With PBEsol on r2SCAN geometries, we obtain for silver in place of an zirconium atom in amorphous ZrB<sub>2</sub> (unweighted average over sites) (remark: not checked against measurements; a learned potential made the glass; some hops differ from the host atom's; some hops end in hardly any well; sites were chosen for an easy hop of the host's atom) a difference in vacancy-mediated diffusion activation energy from Zr self-diffusion, taken as barrier difference less vacancy binding energy of -1.26 eV.
Calculations on In on Zr's site in amorphous Ru50Zr50 (mean over sites) with RPBE on r2SCAN geometries (remark: the same calculation in r2SCAN missed its lab check; a learned potential made the glass; only 1 site gave a value; sites were chosen for an easy hop of the host's atom) yield a difference in vacancy-mediated diffusion activation energy from Zr self-diffusion, taken as barrier difference less vacancy binding energy of -0.16 eV.
Calculations on silicon in place of an zirconium atom in amorphous Ni<sub>50</sub>Zr<sub>50</sub> (unweighted average over sites) with r²SCAN (remark: this method missed its lab check; a learned potential made the glass; some hops differ from the host atom's; only 1 site gave a value; sites were chosen for an easy hop of the host's atom) yield a difference in vacancy-mediated diffusion activation energy from Zr self-diffusion, taken as barrier difference less vacancy binding energy of 0.44 eV.